First-principles data

Crystal & Theory & W–C distance in the transition state, breaking bond [Å] & Magnitude of the imaginary frequency at the transition state in the rigid-slab approximation [cm^-1] & Transition-state net Bader charge of the adsorbate [e] & ZPE correction to the forward barrier [eV] \\
\hline
W(C2H4)Cl4(ads) → WCl4(ads) + C2H4(ads) on W(110) & rev-vdW-DF2 & 3.23 & 151 & -1.79 & 0.00 \\
W(CO)3* dissociation to W(CO)2* + CO* on Si-terminated WSi2(112) (tetragonal phase) & rev-vdW-DF2 & 2.30 & 75 & -0.43 & -0.04 \\